{"compound": "monoclinic hafnium dioxide", "system": "point defect Co_i, μi = μi(pure element) for every species", "method": "r2SCAN with HSE06 band edges", "remark": "a lower state may be missing; not checked against measurements", "formation energy with the Fermi level at midgap [eV]": 2.23, "preferred defect charge q with the electron chemical potential at mid-gap [e]": 2}
{"compound": "gas-phase reaction LaCp2(OH) → LaCp2 + OH", "method": "CCSD(T)//PBE0-D3(BJ)", "remark": "not checked against measurements; a large T1 diagnostic", "enthalpy of bond dissociation at 298 K [kJ/mol]": 521.2}
{"compound": "interstitial molecular O2 in amorphous In-Ga-Zn-O with In:Ga:Zn of 2:3:1", "system": "at a site next to a void, relaxing in charge state 0 to triplet O2 with one O–In bond of 2.53 Å and the other O not bonded to any metal", "method": "DFT-HSE06", "remark": "a learned potential made the glass; not checked against measurements, and a related check on crystals missed; one site in one model", "effective correlation energy U [eV]": 0.31}
{"compound": "alpha-Al2O3", "space_group": "R-3c", "system": "Cr on Al's site, net spin 3 μB at charge 0 and 4 μB at charge -1", "method": "HISS", "remark": "this method missed its lab check", "acceptor ionization energy (0/-) [eV]": 6.35, "(0/-) thermodynamic transition level below the conduction band edge [eV]": 3.10}
{"compound": "4H-carborundum", "system": "point defect N_i, 4H polytype, charge 0, spin 1/2, about Cs symmetry, nucleus: Si with 1 N at 1.71 Å and 3 C at 1.84 to 1.91 Å, 2.52 Å from the atom with the most spin, mean of 2 alike", "method": "DFT-HSE06", "remark": "the isotropic part lacks core polarization", "Si-29 contact hyperfine constant [MHz]": -75.3, "²⁹Si anisotropic HFCC A_aniso (A∥ = A_iso + 2A_aniso) [MHz]": -4.43}
{"compound": "hydroxylated monoclinic ZrO2(-111) (bridging OH density 4.5 nm⁻²)", "system": "band of the O-H stretch of OH bonded to two Zr (5 modes per cell) at the reacting site before the step O-H* + HfCl4 → O-HfCl3* + HCl, simulation cell of 1.3 nm²", "method": "DFT-PBEsol", "remark": "such values missed their lab check in r2SCAN+rVV10", "intensity-weighted mean harmonic frequency [1/cm]": 3656}
{"compound": "dissociation of adsorbed SiClF into adsorbed SiF and an adsorbed Cl atom on Si-terminated IrSi(011) (axes b < a < c)", "method": "r2SCAN+rVV10//rev-vdW-DF2", "remark": "not checked against measurements", "ΔE of reaction with adsorbates at infinite separation [eV]": 0.06}
{"compound": "TiSi (titanium monosilicide)", "space_group": "Pnma", "system": "H bound to the Si vacancy, Si vacancy creation plus H insertion beside 3 Ti, chemical potentials set by H2 gas and pure silicon", "method": "r2SCAN+rVV10 on rescaled r2SCAN geometries", "remark": "not checked against measurements", "solution energy without ZPE correction [eV]": 1.94, "zero-point-corrected dissolution energy (zero-point term from r²SCAN) [eV]": 1.99}
{"compound": "OH-terminated α-cristobalite SiO2(101) with 4.9 single Si-OH groups per nm²", "system": "band of the antisymmetric deformation of CH3 bonded to O (2 modes per cell) at the reacting site after the step O-H* + Si(nPr)(OMe)3 → O-Si(nPr)(OMe)2* + MeOH, simulation cell of 1.6 nm²", "method": "DFT-PBEsol", "remark": "not checked against measurements; the product may have lower forms; rough, from few k-points", "sum of the two in-plane components of the infrared intensity per cell [km/mol]": 20}
{"compound": "isolated system of one neutral tellurium atom and one neutral osmium atom", "system": "lowest-energy state found, zero impact parameter, as a function of c.m. collision energy", "method": "scalar-relativistic ωB97M-V", "remark": "not checked against measurements; lacks spin-orbit coupling, which matters here", "distance of closest approach r0 at E = 1 eV [Å]": 1.959, "distance of closest approach r0 at E = 3 eV [Å]": 1.887, "distance of closest approach r0 at E = 10 eV [Å]": 1.733, "distance of closest approach r0 at E = 30 eV [Å]": 1.528, "distance of closest approach r0 at E = 100 eV [Å]": 1.264}
{"compound": "nitrogen vacancy with added hydrogen near the interface between Si3N4 and (001) silicon", "system": "z = 0.1 Å into Si, with z = 0 at interface 1", "method": "DFT-HSE06", "remark": "one site in one model; one charge is only metastable; includes a wider rearrangement of the stack; this method missed its lab check", "Fermi energy relative to the Si VBM at which charge states +2 and +1 are equally stable [eV]": -0.18, "Fermi energy relative to the Si VBM at which charge states +1 and 0 are equally stable [eV]": -0.14}
{"compound": "a-InGaZnO4 at a low density of 4.75 g/cm³", "system": "O atom (bonded to 1 In, 1 Ga and 1 Zn; 3.18 Å from the defect) at an O vacancy (charge 0; the missing O was bonded to 2 In and 1 Ga; nearest metals Ga at 1.6 Å, In at 1.8 Å, In at 2.4 Å, Ga at 3.4 Å and In at 3.6 Å)", "method": "DFT-r2SCAN", "remark": "such values missed their lab check; a learned potential made the glass", "C_Q (e²qQ/h) of ¹⁷O [MHz]": 5.01, "ηQ": 0.17}
{"compound": "SiHSiH adsorbed on the Rh (111) facet", "method": "rev-vdW-DF2", "remark": "some starts fell apart, so it may be short-lived", "minimum adsorbate–surface Si–Rh distance [Å]": 2.21, "Si–H bond distance in the adsorbate [Å]": 1.50, "d(Si–Si) in the adsorbate [Å]": 2.46}
{"compound": "dissociative electron attachment to gas-phase Co(SiCl3) giving SiCl3⁻ and Co", "method": "B2GP-PLYP-D3(BJ)//ωB97X-D3(BJ)", "remark": "not checked against measurements", "Eth (thermochemical, 0 K) [eV]": -0.15}
{"compound": "reaction Ta((CH3)3CN)(N(CH3)2)3(NH2)* → Ta((CH3)3CN)(N(CH3)2)3(NH)* + H* on N-terminated ε-TaN(10-11)", "method": "r2SCAN+rVV10//rev-vdW-DF2", "remark": "this method puts whole depositions too far uphill", "ΔE of reaction with adsorbates at infinite separation [eV]": -1.24}
{"compound": "surface-bound CHC on the (0001) facet of ruthenium", "system": "A = 1.02 nm²", "method": "r2SCAN+rVV10//rev-vdW-DF2", "remark": "lies above a mixture of thinner and denser layers in rev-vdW-DF2", "E_form per adsorbate (mean, 8.8 nm⁻², reference states CH4(g), H2(g)) [eV]": 3.20}
{"compound": "wurtzite GaN", "space_group": "P63mc", "system": "interstitial O, charge -1, spin 1/2, about Cs symmetry, nucleus: O with 3 Ga at 1.80 to 2.11 Å, part of the defect, 2.1 Å from the atom with the most spin", "method": "PBEsol on HSE06 geometries", "remark": "this charge is never the stable one", "Fermi contact hyperfine coupling a_iso of ¹⁷O [MHz]": -70.4, "uniaxial hyperfine constant b of the oxygen-17 nucleus (A∥ = a + 2b) [MHz]": -44.9, "Voronoi atomic spin population ρ [electrons]": 0.276}
{"compound": "bare Cu(111) slab", "system": "bis(dimethylamino)dimethylsilane adsorbed, supercell area of 0.88 nm²", "method": "transition-state theory on rev-vdW-DF2//r2SCAN+rVV10", "remark": "this method missed its lab check on desorption", "log10(k_des/s⁻¹) for molecular desorption at 150 °C": 11.5}
{"compound": "Al", "space_group": "Fm-3m", "system": "in tension along [221], other stresses relaxed", "method": "DFT-r2SCAN", "true tensile stress σ at ε = 1% [GPa]": 1.14, "true tensile stress σ at ε = 2.5% [GPa]": 2.68, "true tensile stress σ at ε = 5% [GPa]": 4.86, "true tensile stress σ at ε = 7.5% [GPa]": 6.40, "true tensile stress σ at ε = 10% [GPa]": 7.22, "true tensile stress σ at ε = 12.5% [GPa]": 7.34}
{"compound": "sinoite (disilicon dinitride oxide)", "system": "point defect P_Si, charge 0, spin 1/2, about C1 symmetry, nucleus: O with 1 Si at 1.65 Å and 1 P at 1.69 Å, 1.69 Å from the atom with the most spin", "method": "r2SCAN on HSE06 geometries", "remark": "this charge is never the stable one", "nuclear quadrupole coupling constant of ¹⁷O [MHz]": -5.73, "Voronoi atomic spin population ρ [electrons]": 0.167}
{"compound": "gaseous AlH3(C2H4)", "method": "PBE0-D3(BJ)", "d(Al-H), centre to ligand [Å]": 1.591, "d(Al-C), centre to ligand [Å]": 2.501, "IAO net atomic charge on the central aluminum atom [e]": 0.55, "net atomic charge of the central aluminum atom by Bader partitioning [e]": 2.23}
{"compound": "the gas-phase ion-pair formation e⁻ + MgCpBr → MgCp⁺ + Br⁻ + e⁻", "method": "B2GP-PLYP-D3(BJ)//ωB97X-D3(BJ)", "remark": "not checked against measurements", "Eth (thermochemical, 0 K) [eV]": 7.60}
{"compound": "reaction Al(MeCp)(CH3)* → Al(MeCp)* + CH3* on Al/Sc-terminated Al3Sc(111)", "method": "harmonic transition-state theory on r2SCAN+rVV10//rev-vdW-DF2", "remark": "the same calculation in rev-vdW-DF2 missed its lab check on barriers", "200 °C forward rate constant, log10(k/s⁻¹)": 6.3, "300 °C forward rate constant, log10(k/s⁻¹)": 7.5, "400 °C forward rate constant, log10(k/s⁻¹)": 8.3, "log₁₀(k_−1/s⁻¹), reverse step, per site with θ = 1 for each reacting adsorbate, T = 300 °C": 4.9}
{"compound": "removal of one chlorine atom from an isolated RuOCl molecule to leave RuO", "method": "r2SCAN-D4//ωB97X-D3(BJ)", "remark": "not checked against measurements; a ground state's spin is unsure", "D_0 [eV]": 3.72}